Computed values

An O atom (neighbours Ga at 1.88 Å (which has 4 O), Zn at 1.97 Å (4 O), In at 2.06 Å (4 O); 2.78 Å from the defect) at an O vacancy (charge +2; the missing O was bonded to 3 In and 1 Ga; nearest metals Ga at 2.1 Å, In at 2.3 Å, In at 2.4 Å, In at 2.5 Å and Zn at 3.1 Å) in amorphous InGaZnO4 was studied in r2SCAN with half a core hole (remark: such values missed their lab check; a learned potential made the glass; includes a lasting rearrangement of the glass), where its shift in the O K-edge absorption threshold with respect to the same atom without the defect equals -0.47 eV and its O K-edge absorption centroid shift relative to the same atom without the defect equals 0.00 eV.